Simulation summary

Q: What does PBE+D3(BJ) give for KSr2AsCl2 [P-6m2] (remark: without LO-TO splitting)?
A: The highest optical phonon frequency at Γ is 204 cm⁻¹.

Task: estimate the optB88-vdW result for BaNiSe2 [R-3m] (remark: doubtful: it includes the strain energy of another functional's geometry).
Answer: enthalpy of formation -0.9 eV atom⁻¹

Q: What does GGA-PBEsol give for ordered W0.75Mo0.25 [P2/m] (-0.75% axial strain in the [100] direction)?
A: The length of lattice vector a is 2.716 Å, the unit cell dimension b is 4.456 Å, the lattice constant c is 5.230 Å, the theoretical density is 17.25 g/cm^3, the mean distance to the closest neighbouring atom is 2.716 Å and the shortest W nearest-neighbour distance is 2.716 Å.

Q: What does SevenNet-l3i5 (machine-learned potential) give for TaWSi4 [C2/m] (+3% axial strain in the [100] direction)?
A: The ΔE vs. the undeformed cell is 10.24 meV/atom and the applied uniaxial stress (σ > 0 for tension) is 7.459 GPa.